formula & symmetry & theory & magnetic moment [Bohr magnetons per atom] \\
\hline
Fe5CoNi & R3m & DFT (r2SCAN) & 2.2 \\
pyrite-type manganese ditelluride & - & SCAN+rVV10 & 1.6 \\